| compound | space group | case | method | remark | result |
|---|---|---|---|---|---|
| Sb2 Sn1 Sr2 | P4/mbm, No. 127 | (100) surface, 8.2 Å film | DFT-HSE06 | - | density of electronic states g(E) within roughly 0.2 eV on either side of the Fermi level 0.459 states/eV per atom |
| TiP2S6 | R3 | sheet, 1 layer | DFT (LDA) | - | computed electronic band gap 1.36 eV |
| Ca2Ni3AlSi4 | P-4m2 | Tl substituting for Al, 1 in 4 | r2SCAN+SOC | - | density of electronic states g(E) within roughly 0.4 eV on either side of the Fermi level 0.382 states/eV per atom |
| La3 Mo1 O6 | R-3, No. 148 | neutral La vacancy (VLa), 40-atom cell | HISS | not the ground state | computed maximum bandgap in the neighbourhood of the Fermi energy 2.605 eV; computed energy gap between occupied and unoccupied states 2.605 eV; total spin moment per cell 9 μB; largest on-site spin moment 1.869 μB |
| ordered PbSe0.4Te0.6 | R-3m, No. 166 | (11-20) surface, 8.9 Å film | HISS | - | ionisation energy 5.22 eV |
| In5Sn2Bi5 | C2/m | Ge substituting for Bi (12-fold site), 1 in 15 | DFT-r2SCAN | - | density of electronic states g(E) within roughly 0.4 eV on either side of the Fermi level 0.495 states/eV per atom |
| Ca2 Ge1 Zn3 | Pmc21, No. 26 | (110) surface, 7.6 Å film | DFT (LDA) | - | WF 3.77 eV |
| Br6 Mn1 Rb4 | R-3c, No. 167 | neutral O at an interstitial site (O_i), 44-atom cell, from the pure elements | DFT-PBEsol | - | defect formation enthalpy ΔHf 0.36 eV |